Simulation summary

Compound & Space group & Case & Functional & Remark & Result \\
\hline
gallium(III) arsenide & - & Mg–Se defect pair (Mg$_{Ga}$–Se$_{As}$), charge 0, atom: As with 3 Ga at 2.42 to 2.43 Å and 1 Mg at 2.53 Å, 2.5 Å from the defect & HSE06 ΔSCF on r²SCAN geometries & such values missed their lab check; one k-point can split like atoms by about 0.3 eV & core-level As 3d binding-energy shift (relative to the perfect crystal) -0.43 eV \\
amorphous oxide of In and Ga in the atomic ratio 1:2 & - & O atom (bonded to 1 In and 2 Ga; 3.06 Å from the defect) at interstitial H (charge -1; as H on metal; nearest metals Ga at 1.8 Å, In at 2.1 Å, In at 2.4 Å, In at 3.3 Å and Ga at 3.5 Å) & LAK on r²SCAN geometries & such values missed their lab check; a learned potential made the glass; usually not the lowest form at this charge; includes a lasting rearrangement of the glass & quadrupole coupling C_Q of ¹⁷O 4.87 MHz \\
alpha-aluminium oxide & R-3c & F–Ge defect pair (F$_{O}$–Ge$_{Al}$), charge state +1, total spin 1/2, approximate point group C1 & r²SCAN on HSE06 geometries & this charge is never the stable one & net spin on all the Al atoms 0.01 electrons; net spin on all the F atoms 0.09 electrons; net spin on all the Ge atoms 0.44 electrons; net spin on all the O atoms 0.45 electrons \\
α-cristobalite SiO2(101) with 4.9 single silanols per nm² & - & O atom (in C3H11AlNO3; bonded to O and Al; accepting an H bond from O) of the adsorbed product of the step O-AlH2(NMe3)* + O3 → O-AlH(NMe3)(OOOH)* (earlier: AlH3(NMe3) binds at O-H and loses H as H2), coverage 0.61 per nm² & r²SCAN+rVV10 & the product may have lower forms & bond length O-O 1.43 Å; bond length O-Al 1.80 Å; hydrogen-bond length from H to its acceptor (accepted from O) 1.72 Å; height above the adsorbate-free surface's top heavy atom 1.5 Å \\
the gas-phase protolysis Ti(CH3O)2I2 + CH3OH → Ti(CH3O)3I + HI & - & - & ωB97X-D3(BJ) & - & Ti-O distance (new bond in the first product) 1.77 Å; Ti-O Mayer bond order (new bond in the first product) 1.05; Hirshfeld charge on the Ti in the first product 0.55 e; H-I distance (new bond in the second product) 1.61 Å; H-I Mayer bond order (new bond in the second product) 0.99 \\
regular aluminum–oxygen bond near the interface of amorphous Al$_2$O$_3$ on β-Ga$_2$O$_3$(-201) & - & 1.1 Å into the amorphous Al2O3 from interface 2, total charge 0, reaction: Al-O + H2 → Al-H + H-O & RPBE & one path at one site in one model; not checked against measurements & forward barrier 1.20 eV; reverse barrier 0.03 eV; reaction energy (final less initial state) 1.17 eV \\
IGZO & P2/m & Si–vacancy defect pair (Si$_{Ga}$–Va$_{Ga}$), ordered cation arrangement, net magnetization 1 μB (q = +1), 0 μB (q = 0) & HISS & one charge is never the lowest (negative U); such barriers missed their lab check, and real ones can be far lower & classical capture barrier from the configuration-coordinate curves (electron capture at charge +1) 0.01 eV; Marcus capture barrier (electron capture at charge +1) 0.01 eV; Marcus capture barrier (hole capture at charge 0) 0.04 eV \\
amorphous oxide of Ga and Zn in the atomic ratio 2:1 & - & O atom (neighbours Zn at 1.85 Å (which has 4 O), Ga at 1.86 Å (4 O), Ga at 1.88 Å (4 O)), pristine structure from quench run 8, 1 eV line broadening, absolute energy scale set by the measured peak of ZnO & LAK with a full core hole on r²SCAN geometries & such values missed their lab check; a learned potential made the glass & onset of the O K-edge absorption (where the cross-section reaches 0.25 Mb) 532.55 eV; centroid of the O K-edge absorption (over 528 to 548 eV) 538.80 eV; peak energy of the O K-edge absorption (1st of 3 peaks) 534.1 eV; peak energy of the O K-edge absorption (2nd of 3 peaks) 536.9 eV; peak energy of the O K-edge absorption (3rd of 3 peaks) 544.7 eV \\
gas-phase electron-impact dipolar dissociation of Pt(CO)$_2$(C4H8O) to Pt(CO)$_2$⁻ + C4H8O⁺ + e⁻ & - & thf: tetrahydrofuran & PBE0-D3(BJ)//ωB97X-D3(BJ) & not checked against measurements & thermochemical threshold energy at 0 K 8.30 eV \\
product complex of the gas-phase ligand exchange PtH(CH3)(cod) + AlH3 → PtH2(cod) + AlH2(CH3) & - & singlet; cod: 1,5-cyclooctadiene & ωB97X-D3(BJ) & - & entropy at 298 K and 1 bar relative to the separated reactants -159.6 J/(mol K); Pt-Al distance (additional bond between the two reactants) 2.49 Å; Pt-Al Mayer bond order (additional bond between the two reactants) 0.47; Pt-H distance (additional bond between the two reactants) 1.75 Å; Pt-H Mayer bond order (additional bond between the two reactants) 0.50; total Hirshfeld charge on the first reactant's atoms 0.06 e \\
silicon carbodiimide nitride & Aea2 & Cr-for-Si substitution & hybrid DFT (HSE06) & this method missed its lab check on levels & zero phonon line (electron capture at charge 0) 3.18 eV; relaxation energy (electron capture at charge 0) 1.20 eV; mean phonon energy (electron capture at charge 0) 104 meV; classical barrier to nonradiative capture (electron capture at charge 0) 0.81 eV; emission peak if radiative (electron capture at charge 0) 1.98 eV; emission width at 300 K (electron capture at charge 0) 0.85 eV \\
P at the Σ19 (331)[1-10] symmetric tilt grain boundary in fcc Cu & - & 0.9 solute atoms per nm² & DFT (r2SCAN) & this method missed its lab check & segregation energy from its most stable site in bulk Cu (negative if bound) (most stable site) -0.53 eV \\
an O vacancy holding one H in amorphous SnO2 & - & mean over sites, Fermi level at the conduction band minimum, against ½O2 and ½H2 & HISS & a learned potential made the glass; not checked against measurements; some of its traps are shallow in r2SCAN, and may ionise in a larger cell; at some sites another trap is over 1 eV lower & formation energy (charge -1) 4.30 eV \\
V_Si near the interface of Hf$_{0.5}$Zr$_{0.5}$O$_2$-capped SiO$_2$ on Si(001) & - & on the Si side, 1.7 Å from interface 1 (SiO$_2$ on the top (001) face of Si), site with 4 Si nearest neighbors & hybrid DFT (HSE06) & one site in one model; one charge is only metastable; the defect moves or rebonds away from this site; includes a wider rearrangement of the stack; this method missed its lab check & transition level above valence band of Si (+2/0) -0.09 eV; transition level below conduction band of Si (+2/0) 1.22 eV; transition level above valence band of amorphous SiO2 (+2/0) 3.88 eV; transition level below conduction band of amorphous SiO2 (+2/0) 3.59 eV; transition level above valence band of amorphous Hf0.5Zr0.5O2 (+2/0) 3.02 eV; transition level below conduction band of amorphous Hf0.5Zr0.5O2 (+2/0) 2.29 eV \\
hydroxylated hexagonal La$_2$O$_3$(0001) surface with 10.0 OH/nm² & - & reaction O-Zr(C5H5)(NMe2)2* + H2O → O-Zr(C5H5)(NMe2)(OH)* + HNMe2 (co-reactant's ligand exchange; following O-H* + ZrCp(NMe2)3 → O-Zr(C5H5)(NMe2)2* + HNMe2; the grafted Zr is bonded to one O and one OH of the surface), lateral cell area of 1.20 nm² & HSE06-D3(BJ)//r²SCAN+rVV10 & not checked against measurements & adsorption energy before reaction (negative if bound) -0.86 eV; reaction energy (from the separated reactants to the separated products) -0.84 eV; reaction energy (from the separated reactants to the adsorbed products, before desorption) -0.95 eV; desorption energy of the gaseous product 0.11 eV \\
Zn diffusion along the (10-13)[1-210] symmetric tilt grain boundary in hcp Ru & - & - & DFT (r2SCAN) & this method missed its lab check & activation energy including any defect formation (along [1-210]) 3.07 eV; activation energy including any defect formation (along [30-3-2]) 4.84 eV; activation energy in the easiest direction minus the bulk's -1.64 eV; activation energy in the easiest direction minus the bulk's, plus the segregation energy -2.29 eV \\